Relaxed structures from a DFT study of Sc on Al's site in InAl7N8 (Cm)

They can include metastable forms and reference structures, such as a clean host or a free molecule. Learned potentials proposed many of the starting structures, and made any amorphous part.

A periodic cell (Al55In8N64Sc), relaxed in r2SCAN:
128
Lattice="-10.1702 -6.3149 -0.003 10.1702 -6.3149 0.003 0.0301 -6.3149 10.9582" pbc="T T T"
Al -0.023 -9.474 0.037
N 1.926 -9.475 0.026
In -10.16 -6.315 -0.002
N -8.047 -6.315 0.004
Al -5.101 -6.315 0.033
N -3.152 -6.315 0.023
N 2.105 -6.316 0.004
Al 5.055 -6.315 0.037
N 7.012 -6.315 0.032
Al -0.022 -3.156 0.037
N 1.926 -3.155 0.026
Al -2.54 -11.019 0.924
Al -7.61 -7.894 0.949
Al 2.537 -7.893 0.949
Al 7.63 -7.926 0.928
Al 2.537 -4.737 0.949
Al 2.559 -11.051 0.953
N -0.658 -10.941 1.019
N -0.657 -8.009 1.019
Al -2.538 -7.889 0.955
N -5.734 -7.782 1.009
N 4.407 -7.782 1.001
N -5.735 -4.849 1.009
N 4.407 -4.848 1.001
Al -2.537 -4.74 0.955
N -0.656 -4.622 1.018
N -0.659 -1.69 1.019
N -3.233 -10.931 2.679
N 6.937 -8.015 2.683
Al 5.053 -7.912 2.736
Al 5.053 -4.719 2.736
Al 0.028 -11.02 2.752
N 1.93 -11.022 2.757
N -8.24 -7.923 2.753
Al -5.094 -7.87 2.756
Al -0.002 -7.91 2.759
N 1.916 -7.909 2.767
N -3.178 -7.849 2.762
Al -5.095 -4.761 2.756
N -3.178 -4.782 2.762
Al -0.001 -4.721 2.759
N 1.917 -4.722 2.767
Al 0.028 -1.61 2.752
N -0.705 -9.472 3.523
N -5.802 -6.315 3.523
N 4.415 -6.316 3.515
N -0.705 -3.158 3.523
Sc -2.523 -12.63 3.643
Al 7.57 -9.515 3.642
Al -2.601 -9.431 3.639
N -0.432 -12.629 3.678
Al 2.476 -12.63 3.656
Al -7.575 -9.471 3.657
N -5.666 -9.461 3.671
Al 2.595 -9.474 3.66
N 4.505 -9.484 3.674
Al -2.486 -6.315 3.656
N -0.564 -6.315 3.667
Al 2.507 -6.316 3.651
Al 0.031 -12.63 5.539
N 1.971 -12.63 5.525
In -10.152 -9.472 5.477
N -8.041 -9.47 5.486
Al -5.089 -9.47 5.514
N -3.134 -9.473 5.503
In 0.018 -9.473 5.48
N 2.129 -9.475 5.489
Al 5.082 -9.474 5.518
N 7.036 -9.472 5.506
In -5.066 -6.315 5.474
N -2.951 -6.315 5.486
Al 0 -6.315 5.516
N 1.956 -6.315 5.504
In 5.081 -6.315 5.498
N -2.986 -12.63 5.628
Al 2.575 -14.212 6.442
Al 7.652 -11.055 6.437
Al -7.608 -11.044 6.436
Al 2.576 -11.047 6.442
Al -2.518 -7.889 6.435
Al 2.562 -7.9 6.439
Al -2.519 -14.222 6.475
N -0.637 -14.096 6.499
N -0.638 -11.163 6.5
Al -2.519 -11.038 6.475
N -5.733 -10.928 6.498
N 4.452 -10.937 6.498
N -5.719 -8.007 6.495
N 4.437 -8.016 6.501
N -0.639 -7.778 6.495
N -0.639 -4.852 6.496
Al 0.014 -14.192 8.24
N 1.927 -14.192 8.247
N -8.246 -11.07 8.242
Al 0.013 -11.067 8.24
N 1.927 -11.068 8.247
Al -5.077 -11.028 8.238
Al 5.097 -11.034 8.239
N 7.014 -11.036 8.245
Al -5.074 -7.911 8.236
N -3.157 -7.909 8.242
Al 0.011 -7.874 8.237
N 1.925 -7.875 8.245
Al 5.093 -7.917 8.241
Al 0.011 -4.756 8.238
N -3.164 -14.238 8.264
N -3.164 -11.022 8.264
N -0.693 -12.63 8.999
N -5.78 -9.469 9.003
N 4.391 -9.476 9.005
N -0.691 -6.315 9.006
Al -2.47 -15.789 9.128
N -0.551 -15.79 9.144
Al 2.504 -15.789 9.135
Al -7.558 -12.63 9.131
N -5.637 -12.63 9.139
Al -2.583 -12.63 9.133
Al 2.609 -12.63 9.135
N 4.53 -12.63 9.143
Al 7.591 -12.63 9.136
Al -2.47 -9.471 9.128
N -0.551 -9.47 9.144
Al 2.504 -9.472 9.135
N -2.932 -15.769 10.942
N -2.932 -9.491 10.942
In -5.042 -15.79 10.952
In 0.025 -12.63 10.955
In -5.042 -9.471 10.952

A periodic cell (Al27In4N32Sc), relaxed in HSE06:
64
Lattice="-5.0701 6.3149 5.4776 5.0701 6.3149 -5.4776 -5.1002 6.3149 -5.4806" pbc="T T T"
Al 0.003 11.029 -8.208
N -0.734 9.485 -7.435
Al -2.629 9.444 -7.317
Sc -2.551 12.637 -7.316
N -0.465 12.637 -7.284
Al -2.629 15.829 -7.316
N -2.992 6.322 -5.475
N -3.167 9.483 -5.454
In -0.002 9.485 -5.488
N 2.102 9.506 -5.488
N -3.167 15.79 -5.454
Al -0.034 6.322 -5.442
N 1.92 6.321 -5.441
Al -5.119 9.481 -5.442
Al -5.119 15.793 -5.442
N -3.016 12.637 -5.334
Al 2.534 7.935 -4.552
N -0.678 7.797 -4.489
Al -2.548 7.899 -4.539
N -5.751 8.007 -4.466
N -5.752 10.943 -4.461
Al -2.547 11.047 -4.482
N -0.661 11.164 -4.462
Al -2.547 14.227 -4.483
N -5.751 14.33 -4.461
N -5.751 17.266 -4.466
N 1.842 4.631 -2.793
N 1.843 8.014 -2.793
N -3.159 4.718 -2.728
Al -0.046 4.729 -2.746
Al -5.067 7.93 -2.73
N -3.158 7.926 -2.728
Al -0.045 7.915 -2.746
Al -5.102 11.038 -2.718
N -3.19 11.03 -2.686
Al -0.017 11.082 -2.716
Al -5.103 14.236 -2.717
N -3.19 14.244 -2.687
N -0.685 6.322 -1.966
N -5.804 9.474 -1.958
N -0.725 12.637 -1.953
Al -2.498 3.168 -1.824
N -0.588 3.152 -1.809
Al -2.605 6.322 -1.832
Al -2.497 9.476 -1.824
N -0.588 9.492 -1.809
Al -7.584 12.637 -1.824
N -5.663 12.636 -1.816
Al -2.613 12.637 -1.819
In 0.004 0.007 -0.006
N -3.122 6.322 0.036
In -0.015 6.322 0.011
In -5.072 9.474 -0.01
N -2.968 9.453 -0.011
Al -5.068 6.322 0.056
Al -2.536 11.023 0.926
Al -7.618 11.06 0.939
Al -2.528 4.745 0.962
N -5.731 7.794 1.016
Al -2.527 7.9 0.962
N -5.748 11.162 0.988
N -3.172 4.785 2.767
Al -5.087 7.877 2.761
N -3.172 7.858 2.767

A periodic cell (Al27In4N32Sc, charge +1, net moment 1 μB), relaxed in HSE06:
64
Lattice="-5.0701 6.3149 5.4776 5.0701 6.3149 -5.4776 -5.1002 6.3149 -5.4806" pbc="T T T"
Al -0.005 11.03 -8.214
N -0.737 9.486 -7.441
Al -2.629 9.445 -7.32
Sc -2.568 12.637 -7.325
N -0.488 12.638 -7.283
Al -2.629 15.83 -7.319
N -2.992 6.323 -5.484
Al -5.112 9.462 -5.453
N -3.168 9.477 -5.456
In -0.008 9.486 -5.496
N 2.104 9.515 -5.48
Al -5.112 15.813 -5.452
N -3.168 15.797 -5.456
Al -0.036 6.323 -5.445
N 1.916 6.321 -5.44
N -3.018 12.637 -5.27
Al 2.534 7.931 -4.556
N -0.678 7.801 -4.495
Al -2.549 7.89 -4.542
N -5.755 8.006 -4.471
N -5.727 10.934 -4.464
N -0.679 11.173 -4.476
N -5.727 14.34 -4.463
N -5.755 17.268 -4.471
Al -2.565 10.997 -4.449
Al -2.565 14.277 -4.45
N 1.846 4.639 -2.791
Al -0.044 4.719 -2.759
Al -0.043 7.925 -2.758
N 1.846 8.006 -2.792
N -3.162 4.72 -2.73
Al -5.075 7.929 -2.737
N -3.162 7.923 -2.73
Al -5.099 11.038 -2.705
N -3.191 11.022 -2.669
Al -0.027 11.087 -2.717
Al -5.099 14.236 -2.703
N -3.191 14.252 -2.67
N -0.669 6.322 -1.978
N -5.807 9.474 -1.963
N -0.729 12.637 -1.957
Al -2.614 6.321 -1.851
Al -2.498 3.177 -1.818
N -0.589 3.152 -1.813
Al -2.498 9.467 -1.818
N -0.589 9.492 -1.813
Al -7.588 12.637 -1.828
N -5.665 12.637 -1.824
Al -2.613 12.637 -1.81
Al -5.06 6.321 0.043
N -3.107 6.323 0.028
In -0.089 6.323 0
N -2.966 9.444 -0.003
In -5.078 9.473 -0.018
Al -2.536 11.028 0.923
Al -7.619 11.07 0.935
Al -2.535 4.743 0.965
N -5.748 7.785 1.002
Al -2.534 7.902 0.966
N -5.748 11.16 0.982
N -3.174 4.783 2.755
Al -5.097 7.873 2.76
N -3.174 7.861 2.756
In -5.066 6.323 5.469

A periodic cell (Al27In4N32Sc, charge +2), relaxed in HSE06 with forces of up to 0.14 eV/Å left:
64
Lattice="-5.0701 6.3149 5.4776 5.0701 6.3149 -5.4776 -5.1002 6.3149 -5.4806" pbc="T T T"
Al 0.048 11.008 -8.184
Sc -2.295 12.788 -7.639
N -0.752 9.493 -7.425
N -0.293 12.655 -7.281
Al -2.626 9.397 -7.165
N -3.175 11.902 -6.097
N 1.922 6.344 -5.462
In -5.052 6.357 -5.479
In -0.017 9.485 -5.465
N 2.076 9.545 -5.489
N -3.165 15.823 -5.466
Al -0.037 6.314 -5.428
N -3.199 9.278 -5.37
Al -5.135 9.442 -5.414
Al -5.114 15.801 -5.448
Al 2.502 8 -4.578
Al -2.572 10.871 -4.584
Al -2.508 7.81 -4.49
N -0.651 7.78 -4.48
N -5.751 10.942 -4.47
N -0.719 11.176 -4.469
N -5.699 14.324 -4.47
N -5.799 7.974 -4.417
Al -2.497 14.52 -4.356
N -5.772 17.296 -4.433
N 1.795 8.097 -2.827
N -3.192 11.056 -2.763
N -3.136 4.696 -2.735
N -3.133 7.939 -2.715
Al -0.074 7.921 -2.722
Al -4.991 7.977 -2.734
Al -5.112 11.052 -2.732
Al -0.027 11.097 -2.727
Al -5.131 14.234 -2.701
N -3.214 14.249 -2.696
Al -0.143 4.771 -2.591
N 1.689 4.791 -1.982
N -5.801 9.48 -1.95
N -0.8 6.374 -1.94
Al -2.485 9.482 -1.877
Al -7.703 9.561 -1.871
Al -2.597 12.645 -1.887
N -0.719 12.644 -1.937
N -0.629 3.114 -1.785
Al -2.508 3.184 -1.786
Al -2.682 6.339 -1.79
N -0.594 9.528 -1.791
N -5.662 12.638 -1.805
Al -7.584 12.65 -1.827
In -0.01 6.314 -0.029
In -5.069 9.468 -0.012
N -2.967 9.457 -0.025
N -8.03 12.592 0.006
Al -5.057 6.304 0.066
N -3.132 6.347 0.086
Al -2.427 11.063 0.594
Al -2.524 4.771 0.97
N -5.803 7.772 0.999
Al -2.497 7.904 0.97
Al -7.557 11.086 0.967
N -5.659 11.142 1.066
N -3.182 4.823 2.76
Al -5.092 7.88 2.771
N -3.176 7.916 2.76

A periodic cell (Al27In4N32Sc, charge -2), relaxed in HSE06 with forces of up to 0.13 eV/Å left:
64
Lattice="-5.0701 6.3149 5.4776 5.0701 6.3149 -5.4776 -5.1002 6.3149 -5.4806" pbc="T T T"
Al -0.04 11.017 -8.233
N -0.746 9.465 -7.459
N -0.454 12.63 -7.353
Al -2.633 9.449 -7.326
Al -2.633 15.811 -7.326
Sc -2.675 12.63 -7.236
N -2.995 6.315 -5.466
N 1.934 6.315 -5.461
In 0.034 9.444 -5.527
N -3.152 9.483 -5.456
N 2.124 9.503 -5.506
N -3.152 15.778 -5.456
Al -0.026 6.315 -5.442
Al -5.115 9.546 -5.447
Al -0.294 12.63 -5.39
Al -5.115 15.714 -5.447
N -2.367 12.63 -5.257
Al 2.543 7.938 -4.563
N -0.669 7.79 -4.511
Al -2.54 7.891 -4.527
N -5.748 8.03 -4.506
N -5.781 11.002 -4.481
Al -2.46 11.012 -4.459
Al -2.46 14.248 -4.459
N -5.781 14.258 -4.481
N -5.748 17.23 -4.506
N -0.57 11.03 -4.394
N 1.835 4.61 -2.833
N -3.224 4.659 -2.755
Al -5.111 7.928 -2.755
N -3.224 7.971 -2.755
N 1.835 8.021 -2.833
Al -5.116 11.05 -2.758
Al -5.116 14.21 -2.758
Al -0.076 4.776 -2.722
Al -0.076 7.855 -2.722
N -3.194 11.027 -2.692
Al 0.024 11.044 -2.683
N -3.194 14.234 -2.693
N -0.977 6.315 -2.139
N -5.816 9.48 -1.981
N -0.709 12.63 -1.963
Al -2.497 3.168 -1.836
N -0.59 3.164 -1.799
Al -2.787 6.315 -1.845
Al -2.497 9.462 -1.836
N -0.59 9.467 -1.799
Al -7.569 12.63 -1.809
N -5.653 12.63 -1.809
Al -2.602 12.63 -1.842
In 0.082 6.315 -0.193
In 0 0 0
N -3.241 6.315 0.037
N -2.946 9.442 -0.029
In -5.036 9.501 -0.049
Al -2.561 4.783 0.935
Al -2.561 7.848 0.935
Al -2.527 11.007 0.914
Al -7.61 11.054 0.951
N -5.739 11.155 0.966
N -5.64 7.915 1.084
N -3.148 4.786 2.789
N -3.148 7.845 2.788
Al -5.046 7.901 2.795

A periodic cell (Al27In4N32Sc, charge -1, net moment 1 μB), relaxed in HSE06:
64
Lattice="-5.0701 6.3149 5.4776 5.0701 6.3149 -5.4776 -5.1002 6.3149 -5.4806" pbc="T T T"
Al -0.03 11.021 -8.221
N -0.74 9.468 -7.452
Al -2.631 9.441 -7.329
Sc -2.648 12.63 -7.274
N -0.482 12.63 -7.296
Al -2.631 15.819 -7.329
N -2.988 6.315 -5.478
N 1.929 6.315 -5.453
Al -5.11 9.509 -5.456
N -3.154 9.479 -5.459
In 0.014 9.472 -5.509
N 2.116 9.51 -5.498
Al -5.11 15.751 -5.456
N -3.154 15.781 -5.459
Al -0.029 6.315 -5.445
Al -0.044 12.63 -5.424
N -2.877 12.63 -5.226
Al 2.541 7.936 -4.566
N -0.669 7.797 -4.506
Al -2.542 7.892 -4.538
N -5.747 8.016 -4.493
N -5.741 10.98 -4.483
Al -2.515 11.027 -4.456
N -0.63 11.13 -4.455
Al -2.515 14.233 -4.457
N -5.741 14.28 -4.483
N -5.747 17.244 -4.493
N 1.846 4.611 -2.825
N 1.846 8.02 -2.825
N -3.203 4.688 -2.747
Al -0.054 4.75 -2.736
Al -5.1 7.924 -2.744
N -3.202 7.942 -2.747
Al -0.053 7.88 -2.736
Al -5.101 11.042 -2.741
N -3.188 11.015 -2.672
Al 0 11.066 -2.718
Al -5.101 14.219 -2.74
N -3.188 14.245 -2.672
N -0.859 6.315 -2.077
N -5.811 9.477 -1.975
N -0.714 12.63 -1.964
Al -2.7 6.315 -1.855
N -0.588 3.147 -1.819
Al -2.497 3.172 -1.83
Al -2.497 9.459 -1.83
N -0.588 9.483 -1.819
Al -7.573 12.63 -1.825
N -5.655 12.63 -1.818
Al -2.606 12.63 -1.83
In 0.073 6.316 -0.12
N -3.16 6.315 0.029
N -2.954 9.435 -0.02
In -5.056 9.473 -0.032
Al -2.518 4.759 0.945
Al -2.518 7.871 0.945
Al -2.53 11.01 0.912
Al -7.613 11.053 0.94
N -5.7 7.815 1.023
N -5.739 11.148 0.971
N -3.159 4.784 2.764
N -3.159 7.846 2.764
Al -5.07 7.879 2.76
In -5.063 6.315 5.467

A periodic cell (Al27In4N32Sc), relaxed in DD-RSH-CAM:
64
Lattice="-5.0701 6.3149 5.4776 5.0701 6.3149 -5.4776 -5.1002 6.3149 -5.4806" pbc="T T T"
Al 0.004 11.028 -8.209
N -0.733 9.485 -7.437
Al -2.628 9.444 -7.319
Sc -2.551 12.637 -7.315
N -0.464 12.637 -7.284
Al -2.628 15.83 -7.319
N -2.991 6.322 -5.475
N -3.165 9.483 -5.454
In -0.005 9.485 -5.487
N 2.102 9.506 -5.489
N -3.165 15.79 -5.454
Al -0.035 6.322 -5.44
N 1.922 6.321 -5.441
Al -5.12 9.481 -5.441
Al -5.12 15.793 -5.44
N -3.017 12.637 -5.332
Al 2.535 7.939 -4.552
N -0.678 7.795 -4.488
Al -2.546 7.897 -4.539
N -5.751 8.01 -4.465
N -5.753 10.94 -4.459
Al -2.546 11.05 -4.481
N -0.661 11.167 -4.461
Al -2.546 14.223 -4.482
N -5.753 14.333 -4.459
N -5.751 17.264 -4.465
N 1.842 4.629 -2.794
N 1.843 8.015 -2.794
N -3.158 4.718 -2.728
Al -0.046 4.729 -2.747
Al -5.066 7.931 -2.731
N -3.158 7.926 -2.728
Al -0.045 7.915 -2.747
Al -5.103 11.037 -2.719
N -3.19 11.03 -2.686
Al -0.018 11.083 -2.717
Al -5.103 14.237 -2.718
N -3.19 14.244 -2.687
N -0.683 6.322 -1.967
N -5.803 9.473 -1.96
N -0.725 12.637 -1.955
Al -2.498 3.168 -1.823
N -0.59 3.152 -1.81
Al -2.604 6.322 -1.833
Al -2.498 9.476 -1.823
N -0.589 9.492 -1.809
Al -7.585 12.637 -1.823
N -5.664 12.636 -1.817
Al -2.612 12.637 -1.82
In 0.001 0.007 -0.004
N -3.119 6.322 0.036
In -0.019 6.322 0.014
In -5.076 9.473 -0.009
N -2.968 9.453 -0.011
Al -5.066 6.322 0.057
Al -2.535 11.02 0.926
Al -7.616 11.062 0.939
Al -2.526 4.743 0.961
N -5.731 7.791 1.017
Al -2.526 7.902 0.962
N -5.748 11.164 0.99
N -3.172 4.785 2.766
Al -5.088 7.876 2.76
N -3.172 7.859 2.766

A periodic cell (Al27In4N32Sc, charge -1, net moment 1 μB), relaxed in DD-RSH-CAM:
64
Lattice="-5.0701 6.3149 5.4776 5.0701 6.3149 -5.4776 -5.1002 6.3149 -5.4806" pbc="T T T"
Al -0.027 11.019 -8.223
N -0.74 9.47 -7.453
Al -2.629 9.44 -7.331
Sc -2.641 12.63 -7.274
N -0.484 12.63 -7.297
Al -2.629 15.82 -7.331
N -2.987 6.315 -5.478
N 1.93 6.315 -5.453
Al -5.111 9.51 -5.455
N -3.152 9.478 -5.46
In 0.01 9.473 -5.507
N 2.115 9.51 -5.5
Al -5.111 15.75 -5.455
N -3.152 15.782 -5.46
Al -0.031 6.315 -5.443
Al -0.041 12.63 -5.423
N -2.881 12.63 -5.232
Al 2.542 7.939 -4.566
N -0.669 7.795 -4.504
Al -2.54 7.89 -4.538
N -5.747 8.018 -4.492
N -5.744 10.975 -4.479
Al -2.515 11.031 -4.458
N -0.631 11.134 -4.454
Al -2.515 14.229 -4.458
N -5.744 14.286 -4.478
N -5.747 17.242 -4.492
N 1.848 4.611 -2.826
N 1.848 8.019 -2.826
N -3.201 4.689 -2.747
Al -0.053 4.749 -2.736
Al -5.097 7.926 -2.746
N -3.201 7.941 -2.747
Al -0.053 7.881 -2.736
Al -5.102 11.04 -2.739
N -3.189 11.016 -2.675
Al -0.002 11.068 -2.719
Al -5.102 14.221 -2.739
N -3.189 14.244 -2.675
N -0.854 6.315 -2.076
N -5.81 9.475 -1.975
N -0.715 12.63 -1.965
Al -2.695 6.315 -1.857
N -0.59 3.146 -1.82
Al -2.498 3.17 -1.831
Al -2.498 9.46 -1.83
N -0.59 9.484 -1.82
Al -7.575 12.63 -1.824
N -5.657 12.63 -1.818
Al -2.605 12.63 -1.831
In 0.063 6.316 -0.111
N -3.156 6.315 0.029
N -2.955 9.435 -0.022
In -5.06 9.472 -0.03
Al -2.518 4.756 0.945
Al -2.518 7.874 0.945
Al -2.528 11.006 0.912
Al -7.61 11.055 0.94
N -5.701 7.811 1.024
N -5.739 11.15 0.974
N -3.161 4.784 2.764
N -3.161 7.846 2.764
Al -5.072 7.877 2.758
In -5.066 6.315 5.468

A periodic cell (Al27In4N32Sc, charge -2), relaxed in DD-RSH-CAM with forces of up to 0.16 eV/Å left:
64
Lattice="-5.0701 6.3149 5.4776 5.0701 6.3149 -5.4776 -5.1002 6.3149 -5.4806" pbc="T T T"
Al -0.038 11.016 -8.234
N -0.744 9.466 -7.459
N -0.459 12.63 -7.355
Al -2.631 9.448 -7.329
Al -2.631 15.812 -7.329
Sc -2.673 12.63 -7.235
N -2.995 6.315 -5.466
N 1.935 6.315 -5.461
In 5.068 6.315 -5.477
In 0.03 9.445 -5.524
N -3.149 9.482 -5.456
N 2.122 9.502 -5.508
N -3.149 15.778 -5.456
Al -0.028 6.315 -5.441
Al -5.115 9.545 -5.447
Al -0.297 12.63 -5.387
Al -5.115 15.715 -5.447
N -2.366 12.63 -5.26
Al 2.544 7.942 -4.564
N -0.669 7.787 -4.51
Al -2.538 7.889 -4.527
N -5.748 8.032 -4.505
N -5.784 10.996 -4.478
Al -2.457 11.017 -4.459
Al -2.457 14.244 -4.459
N -5.784 14.264 -4.478
N -5.748 17.228 -4.505
N -0.571 11.034 -4.392
N 1.837 4.609 -2.835
N -3.223 4.661 -2.755
Al -5.108 7.929 -2.757
N -3.223 7.969 -2.755
N 1.837 8.021 -2.835
Al -5.117 11.048 -2.758
Al -5.117 14.212 -2.758
Al -0.076 4.775 -2.723
Al -0.076 7.855 -2.723
N -3.194 11.028 -2.694
Al 0.022 11.045 -2.684
N -3.194 14.233 -2.694
N -0.974 6.315 -2.137
N -5.814 9.479 -1.982
N -0.709 12.63 -1.964
Al -2.499 3.167 -1.836
N -0.592 3.163 -1.8
Al -2.781 6.315 -1.848
Al -2.499 9.463 -1.836
N -0.592 9.467 -1.8
Al -7.572 12.63 -1.809
N -5.656 12.63 -1.81
Al -2.601 12.63 -1.843
In 0.069 6.315 -0.189
N -3.231 6.315 0.036
N -2.948 9.443 -0.031
In -5.04 9.501 -0.046
Al -2.561 4.779 0.936
Al -2.561 7.852 0.936
Al -2.526 11.003 0.914
Al -7.608 11.056 0.95
N -5.739 11.158 0.968
N -5.641 7.911 1.086
N -3.15 4.785 2.79
N -3.15 7.845 2.789
Al -5.047 7.9 2.794

A periodic cell (Al27In4N32Sc, charge +1, net moment 1 μB), relaxed in DD-RSH-CAM:
64
Lattice="-5.0701 6.3149 5.4776 5.0701 6.3149 -5.4776 -5.1002 6.3149 -5.4806" pbc="T T T"
Al -0.004 11.027 -8.215
N -0.737 9.485 -7.444
Al -2.628 9.443 -7.323
Sc -2.568 12.637 -7.342
N -0.49 12.638 -7.282
Al -2.627 15.831 -7.322
N -2.992 6.323 -5.485
Al -5.113 9.463 -5.451
N -3.166 9.477 -5.456
In -0.008 9.486 -5.496
N 2.103 9.516 -5.481
Al -5.113 15.812 -5.451
N -3.167 15.797 -5.456
Al -0.037 6.323 -5.444
N 1.918 6.321 -5.439
N -3.007 12.637 -5.26
Al 2.535 7.937 -4.559
N -0.679 7.799 -4.495
Al -2.547 7.887 -4.543
N -5.755 8.009 -4.469
N -5.724 10.934 -4.461
N -0.682 11.177 -4.476
N -5.724 14.341 -4.461
N -5.754 17.266 -4.469
Al -2.559 10.985 -4.436
Al -2.558 14.289 -4.437
N 1.845 4.637 -2.794
Al -0.043 4.716 -2.763
Al -0.043 7.928 -2.763
N 1.846 8.008 -2.795
N -3.162 4.72 -2.731
Al -5.073 7.933 -2.738
N -3.161 7.923 -2.73
Al -5.099 11.037 -2.703
N -3.192 11.021 -2.666
Al -0.026 11.089 -2.718
Al -5.099 14.237 -2.702
N -3.192 14.253 -2.667
N -0.666 6.322 -1.988
N -5.807 9.474 -1.966
N -0.729 12.637 -1.959
Al -2.614 6.321 -1.855
Al -2.498 3.178 -1.814
N -0.589 3.152 -1.815
Al -2.498 9.466 -1.814
N -0.589 9.493 -1.815
Al -7.589 12.637 -1.829
N -5.666 12.637 -1.824
Al -2.611 12.637 -1.809
Al -5.053 6.321 0.046
N -3.097 6.323 0.028
In -0.133 6.323 -0.003
N -2.967 9.444 -0.004
In -5.079 9.473 -0.018
Al -2.535 11.022 0.919
Al -7.617 11.073 0.935
Al -2.533 4.736 0.968
N -5.752 7.781 1.002
Al -2.532 7.909 0.969
N -5.749 11.162 0.983
N -3.175 4.783 2.756
Al -5.096 7.871 2.759
N -3.175 7.862 2.757
In -5.069 6.323 5.469

A periodic cell (Al27In4N32Sc, charge +2), relaxed in DD-RSH-CAM with forces of up to 0.14 eV/Å left:
64
Lattice="-5.0701 6.3149 5.4776 5.0701 6.3149 -5.4776 -5.1002 6.3149 -5.4806" pbc="T T T"
Al 0.046 11.009 -8.188
Sc -2.308 12.783 -7.613
N -0.752 9.493 -7.428
N -0.301 12.654 -7.281
Al -2.627 9.397 -7.162
N -3.189 11.896 -6.082
N 1.925 6.342 -5.467
In -5.052 6.359 -5.481
In -0.017 9.484 -5.467
N 2.077 9.54 -5.485
Al -5.112 15.795 -5.45
N -3.16 15.825 -5.464
Al -0.037 6.315 -5.427
N -3.195 9.277 -5.368
Al -5.134 9.443 -5.411
Al 2.508 7.998 -4.575
Al -2.571 10.868 -4.585
Al -2.507 7.81 -4.491
N -0.653 7.779 -4.48
N -5.757 10.936 -4.465
N -0.718 11.177 -4.47
N -5.701 14.324 -4.471
N -5.796 7.977 -4.419
N -5.767 17.293 -4.441
Al -2.485 14.537 -4.345
N 1.798 8.094 -2.826
N -3.191 11.054 -2.763
N -3.138 4.697 -2.733
N -3.138 7.936 -2.717
Al -0.072 7.92 -2.726
Al -4.995 7.975 -2.735
Al -5.112 11.051 -2.733
Al -0.029 11.098 -2.728
Al -5.13 14.236 -2.704
N -3.213 14.254 -2.696
Al -0.143 4.771 -2.59
N 1.683 4.786 -1.972
N -5.798 9.48 -1.953
N -0.801 6.374 -1.947
Al -2.485 9.477 -1.88
Al -7.7 9.56 -1.873
Al -2.595 12.647 -1.895
N -0.718 12.645 -1.943
N -0.633 3.117 -1.784
Al -2.509 3.187 -1.779
Al -2.679 6.341 -1.792
N -0.594 9.526 -1.795
Al -7.583 12.649 -1.825
N -5.662 12.638 -1.807
In -0.027 6.306 -0.029
In -5.067 9.474 -0.014
N -2.962 9.457 -0.031
N -8.028 12.594 0.007
Al -5.056 6.306 0.066
N -3.13 6.346 0.085
Al -2.413 11.063 0.571
Al -2.527 4.768 0.972
N -5.798 7.778 1.001
Al -2.498 7.907 0.97
Al -7.558 11.092 0.969
N -5.662 11.146 1.068
N -3.183 4.822 2.762
Al -5.091 7.881 2.773
N -3.175 7.917 2.762
